Crystal & Symmetry & System & Theory & Remark & Result \\
\hline
orthorhombic Ge1 Si1 W1 & Fdd2 & - & r2SCAN & - & computed energy band gap 0.0 eV \\
rock-salt SnS & Fm-3m & - & AM05 & without LO-TO splitting & maximum zone-center phonon frequency (no LO-TO splitting) 38 cm-1 \\
Ga5AlN6 & P3m1 & - & PBE & - & mean atomic volume 12 Å3/atom \\
tetragonal Bi1 Cu1 La1 S4 & I4mm & under 15 GPa pressure & PBEsol & - & near-Fermi-level density of states (DOS, window half-width ≈ 0.2 eV) 0.135 states/eV per atom \\